Computed values

- SrNiGe2 (Cmcm), r2SCAN structure, axes c < a < b: r²SCAN mean Fermi velocity vF 5.82 ×10⁵ m/s
- diamond-cubic Ge (Fd-3m), interstitial Mg: DD-RSH-CAM (remark: an unsure finite-size correction; a lower state may be missing; spin-orbit coupling matters here, and is left out; a less sure level; may be too deep; this method missed its lab check) double donor level (2+/+) above Ev 0.56 eV, double donor level (2+/+) below Ec 0.15 eV
- YAlGe (Cmcm), r2SCAN structure, axes a < c < b: HSE06 + Boltzmann transport with a constant relaxation time (remark: the same calculation in r2SCAN missed its lab check on Hall coefficients for a constant mean free path; a component's sign depends on the scattering that is assumed; so anisotropic that a polycrystal's value can lie far from the mean) ordinary Hall coefficient R0 at 295 K in a weak field parallel to a (negative for electron-like carriers) -0.861 ×10⁻¹⁰ m³/C, ordinary low-field Hall coefficient RH for B ∥ b at 295 K (negative for electrons) -3.77 ×10⁻¹⁰ m³/C, ordinary part of the weak-field Hall coefficient at 295 K for H//c (RH < 0 if electron-like) 7.61 ×10⁻¹⁰ m³/C, direction-averaged initial slope dρ_H/dB of the ordinary Hall resistivity at 295 K (negative if electron-like) 0.993 ×10⁻¹⁰ m³/C
- cobalt (Co) (P63/mmc), boron hopping between interstitial positions, ferromagnetically ordered: PBEsol on rescaled RPBE geometries (remark: the same calculation in RPBE missed its lab check on diffusivities) classical energy barrier to three-dimensional migration (no ZPE) 1.32 eV, Em for 3D diffusion (incl. RPBE ZPE) 1.28 eV
- Al in place of Zr paired with a vacancy of O at the 180° domain wall on (100) in polar orthorhombic (Pca21) ZrO2, with the tetragonal pattern reversed and the polar layers in register, charge +1, defect at (0, 0, 0) and (-0.25, -0.25, 0.25) of the non-polar parent's cell, 3-fold O site, one defect per 51 Å² of wall, wall moving with oxygen crossing the cation plane: HSE06 on r2SCAN+rVV10 geometries (remark: not checked against measurements) barrier to domain-wall motion in the defect-free reference, same wall area 0.079 eV
- 4H-silicon carbide (P63mc), aluminum–vacancy complex (Al_Si–V_C), 4H polytype, charge 0, spin 1/2, on the hexagonal site of C and the quasi-cubic site of Si, about Cs symmetry, nucleus: Si with 4 C at 1.88 to 1.89 Å, 6.27 Å from the atom with the most spin, mean of 2 alike: HSE06 (remark: the isotropic part lacks core polarization) smallest-magnitude principal value of the ²⁹Si hyperfine tensor -14.2 MHz, ²⁹Si A-tensor principal component of second-largest magnitude -14.6 MHz, ²⁹Si HF tensor principal value Aii (largest in magnitude) -17.8 MHz
- gas-phase reaction between InCl3 and CH3 yielding InCl2 and CH3Cl by abstraction: transition-state theory with Eckart tunneling on CCSD(T)//ωB97X-D3(BJ) (remark: this method's rates of abstraction were about tenfold off measurements; its basis overbinds saddles with such heavy atoms, so the barrier is probably too low) log₁₀ of the rate coefficient in cm³ molecule⁻¹ s⁻¹ at 100 °C in the high-pressure limit -20.5, log₁₀ of the rate coefficient in cm³ molecule⁻¹ s⁻¹ at 200 °C in the high-pressure limit -18.7, log₁₀ of the rate coefficient in cm³ molecule⁻¹ s⁻¹ at 300 °C in the high-pressure limit -17.4, log₁₀ of the rate coefficient in cm³ molecule⁻¹ s⁻¹ at 400 °C in the high-pressure limit -16.5
- Si(111) with a full layer of H, one on each top Si atom, etch step (*Si)2SiF2 + H2O(g) → (*Si)SiF2(OH) + *SiH (H2O breaking the Si-Si back bond; once the site has reacted with 1 HF), lateral cell area of 1.15 nm²: r2SCAN+rVV10 difference in zero-point energy between the transition state and the adsorbed state (TS minus adsorbed) -0.11 eV, zero-point energy correction to the transition-state energy, relative to the separated reactants -0.05 eV, zero-point correction to the adsorption energy before reaction 0.06 eV, ΔE_ZPE for the reaction, from isolated reactants to product 0.01 eV
- amorphous In-Ga oxide (In:Ga = 1:1), O atom (neighbours Ga at 1.88 Å (which has 4 O), In at 2.21 Å (6 O), In at 2.22 Å (6 O), In at 2.36 Å (6 O)), defect-free, quenched sample 3, 1 eV broadening, energy scale calibrated to ZnO's measured peak: r2SCAN with half a core hole (remark: such values missed their lab check; a learned potential made the glass) O K-edge absorption onset at a cross section of 0.25 Mb 532.44 eV, O K-edge XAS centroid (528–548 eV) 538.26 eV, O K-edge XAS peak position (1st of 2 peaks) 534.7 eV, E_peak (O K-edge XAS, 2nd of 2 peaks) 537.5 eV
- reaction Ru(Me-amd)2(CO)2* → Ru(CH3NC(CH3)NCH2)(Me-amd)(CO)2* + H* on Al-terminated RuAl(100), Me-amd: N,N'-dimethylacetamidinate: optB88-vdW//rev-vdW-DF2 (remark: the same calculation in rev-vdW-DF2 missed its lab check) reaction barrier measured from the adsorbed reactant 1.70 eV, TS energy vs. gas-phase reactant -0.73 eV
- amorphous InGaZnO_x (In/Ga/Zn molar ratio 10/1/1), In atom (bonded to 6 O; 3.40 Å from the defect) at interstitial H (charge -1; as H on metal; nearest metals In at 1.8 Å, In at 2.1 Å, In at 2.9 Å, In at 2.9 Å and In at 3.2 Å): r²SCAN (remark: such values missed their lab check, which had only other elements; a learned potential made the glass; usually not the lowest form at this charge) indium-115 quadrupolar coupling C_Q 162 MHz, EFG tensor asymmetry 0.89
- hafnium oxide (HfO2) (Pca21), substitutional carbon impurity at the oxygen site (C_O), lattice site of multiplicity 4 and Wyckoff letter a, bonded to 4 Hf and 3 O, bond lengths averaging 2.33 Å: r²SCAN unpaired-spin count for q = +6 0.0, unpaired-spin count for q = +4 0.0, unpaired-spin count for q = +3 1, unpaired-spin count for q = +2 0.0, unpaired-spin count for q = +1 1, unpaired-spin count for q = 0 0.0